{"compound": "B2FeW", "space_group": "No. 62", "method": "r2SCAN meta-GGA", "maximum first-shell bond length around iron [angstrom]": 2.063}
{"compound": "Fe2InY2", "space_group": "No. 65", "system": "(010) in-plane biaxial strain of -1.6%", "method": "r2SCAN meta-GGA", "maximum first-shell bond length around iron [angstrom]": 2.083, "strain perpendicular to the (010) plane [%]": 1.667}
{"compound": "Fe5Ge2", "space_group": "Ibam", "system": "+1% biaxial strain in the (001) plane", "method": "DFT (PBEsol)", "maximum first-shell bond length around iron [angstrom]": 2.883, "strain perpendicular to the (001) plane [%]": -1.105}
{"compound": "C5FeO5", "space_group": "No. 15", "system": "pressure: 0.5 GPa", "method": "HSE06+D3", "maximum first-shell bond length around iron [angstrom]": 1.797, "relative volume variation [%]": -4.842}
{"compound": "Fe3Mn2NiPt2", "space_group": "No. 25", "system": "pressure: 3 GPa", "method": "r2SCAN meta-GGA", "remark": "not the ground state", "maximum first-shell bond length around iron [angstrom]": 2.838, "relative volume variation [%]": -1.772}
{"compound": "FeNi14Pt", "space_group": "No. 38", "system": "(100) in-plane biaxial strain of -0.75%", "method": "DFT (PBEsol)", "maximum first-shell bond length around iron [angstrom]": 2.507, "strain perpendicular to the (100) plane [%]": 0.493}
{"compound": "Co6Fe5In", "space_group": "No. 71", "system": "(001) in-plane biaxial strain of +1.6%", "method": "DFT (PBEsol)", "maximum first-shell bond length around iron [angstrom]": 2.922, "strain perpendicular to the (001) plane [%]": -1.211}
{"compound": "Co3FeMnNi3", "space_group": "No. 66", "system": "(001) in-plane biaxial strain of +2%", "method": "r2SCAN meta-GGA", "maximum first-shell bond length around iron [angstrom]": 2.546, "strain perpendicular to the (001) plane [%]": -3.161}
{"compound": "Fe13Ni", "space_group": "Amm2", "system": "-0.75% biaxial strain in the (100) plane", "method": "DFT (PBEsol)", "remark": "doubtful", "maximum first-shell bond length around iron [angstrom]": 2.471, "strain perpendicular to the (100) plane [%]": 0.310}
{"compound": "FePt5", "space_group": "No. 12", "system": "(100) in-plane biaxial strain of -1%", "method": "DFT (PBEsol)", "maximum first-shell bond length around iron [angstrom]": 2.720, "strain perpendicular to the (100) plane [%]": 1.240}
{"compound": "Fe3B", "space_group": "Pnma", "method": "DFT (PBEsol)", "maximum first-shell bond length around iron [angstrom]": 2.104}
{"compound": "post-perovskite Fe2O3", "system": "(001) in-plane biaxial strain of -0.8%", "method": "r2SCAN meta-GGA", "maximum first-shell bond length around iron [angstrom]": 2.608, "strain perpendicular to the (001) plane [%]": 1.181}